Calculated properties

crystal	space group	system	functional	remark	result
Ag₂FeLa₅	-	(010) slab, ≈12-Å-thick layer with the outermost La substituted by Y, indices in the ordered crystal's lattice basis	HSE12s	-	electron work function 3.07 eV
tetragonal MoW₂ZrN₂	P4mm	B dopant on a N site (BN) (next to 1 Mo and 5 W), 25% B doping	r2SCAN+SOC	-	D(E) averaged from about 0.4 eV below to about 0.4 eV above EF 0.588 states/eV per atom
hexagonal Al₅PdY₃(10-10) surface	P-62m	18.1 Å slab	r²SCAN	-	electron work function 3.39 eV
tetragonal V₃TiN	P4/mmm	-	WC	doubtful: it includes the strain energy of another functional's geometry	excess enthalpy over a mechanical mixture of Pm-3m Ti₄N and Pm-3m V₄N -2.370 meV/atom
tetragonal Co₃Ta(100) surface	I4/mmm	3.6 Å slab	GGA-PBEsol	-	electron work function 4.46 eV
tetragonal MnCuCs₂Cl₆(100) surface	I4/mmm	3.6 Å slab	HSE	-	electron affinity (EA) 4.74 eV
orthorhombic NiPt₂Ti₃Ge₃	Imm2	-	GGA-PBEsol	-	orientationally averaged effective hole mass (harmonic average) 0.816 m_0; GH 70.58 GPa; polycrystalline Young's modulus (Hill) 185.2 GPa; Voigt-Reuss-Hill Poisson ratio ν_VRH 0.312; polycrystalline longitudinal elastic wave velocity vl 5.322 km s⁻¹; transverse wave speed cT in a polycrystalline solid 2.784 km s⁻¹
hexagonal Ga₂Co₃Y	P6/mmm	neutral missing Y atom (VY) (18-fold site), 36-site supercell	r²SCAN	-	D(E) averaged from about 0.4 eV below to about 0.4 eV above EF 0.672 states/eV per atom; spin polarization ratio near the Fermi energy -37.76 %; maximum atom-resolved spin moment 1.756 Bohr magnetons
rhombohedral Pt₂Ti₂GeSi	R3m	-	SCAN+rVV10	doubtful: it includes the strain energy of another functional's geometry	enthalpy of formation -1.20 eV per atom
SrCuAuSn2	P1	-	MVS	-	D(E) averaged from about 0.4 eV below to about 0.4 eV above EF 0.357 states/eV per atom
hexagonal Al₃Ag₂Sr	P6/mmm	neutral Xe interstitial (Xeᵢ), 36-atom supercell, elemental reference states	HSE	doubtful: it includes the strain energy of another functional's geometry	formation energy 5.81 eV
trigonal Ru₂SrO₆	P-31m	-	GGA-PBEsol	-	bulk modulus B 101 GPa
tetragonal MnSrSb₂(100) surface	P4/nmm	6.5 Å slab	GGA-PBEsol	not the ground state	surface energy γ 0.70 J/m^2
KBiO2	C2/c	(100) surface, 6.4 Å film	GGA-PBEsol	-	surface energy γ 0.45 J/m^2
Zr3PtPd2Al3	P31m	Ni substituting for Pd, 1 in 6	GGA-PBEsol	-	D(E) averaged from about 0.4 eV below to about 0.4 eV above EF 0.641 states/eV per atom
cubic CuAuLaCa	F-43m	-	r²SCAN	-	D(E) averaged from about 0.4 eV below to about 0.4 eV above EF 0.650 states/eV per atom
tetragonal Au₄Nb(110) surface	I4/m	13.5 Å slab	WC	-	D(E) averaged from about 0.2 eV below to about 0.2 eV above EF 0.637 states/eV per atom
hexagonal Ga₃RhCa₃Ge₂(10-10) surface	P-62m	17.8 Å slab	optB88-vdW	-	electron work function 2.60 eV
V3Mo5N8	P-3m1	Cl substituting for N (next to 3 Mo and 3 V), 1 in 16	GGA-PBEsol	-	ΔE_sub 3.08 eV
orthorhombic Al₄Pt₂MoNb	Pmm2	neutral antisite Nb on the Mo sublattice (NbMo), 32-site supercell	r2SCAN+SOC	doubtful: a reported test of magnetic order or of stability may not show what is said of it	D(E) averaged from about 0.4 eV below to about 0.4 eV above EF 0.530 states/eV per atom
tetragonal CoHf₂Ge₂	P4/mbm	-	r2SCAN+rVV10	-	D(E) averaged from about 0.2 eV below to about 0.2 eV above EF 0.467 states/eV per atom
tetragonal Ga₅IrHf	P4/mmm	Ge dopant on a Ga site (GeGa) (12-fold site), 20% Ge doping	r²SCAN	-	lattice parameter a 4.275 Å; c-axis length 6.536 Å; ⟨dNN⟩ (dopant site, 12-fold coordination) 2.922 Å; ΔV_atom/V_atom 1.283 %
tetragonal Al₃Ru₂	I4/mmm	-	HSE	-	D(E) averaged from about 0.4 eV below to about 0.4 eV above EF 0.200 states/eV per atom
tetragonal ordered Ba₀.₅Ca₀.₅(100) surface	P4/nmm	14.0 Å slab	r²SCAN	-	electron work function 2.49 eV